Simulation summary

When an O atom in an interstitial position near the boundary between monoclinic ZrO2(001) and amorphous SiO2 (3.6 Å into the monoclinic ZrO2 from interface 1, bonded to 1 O + 3 Zr at charge +2, bonded to 3 Zr at charge -2) is calculated with TASK (remark: one site in one model; shallow levels aren't counted; includes a wider rearrangement of the stack; the defect moves or rebonds away from this site; its depth differs with its charge), the stable charge with the Fermi level at the VBM of monoclinic ZrO2 is 2 e and the stable charge with the Fermi level at the CBM of monoclinic ZrO2 is -2 e.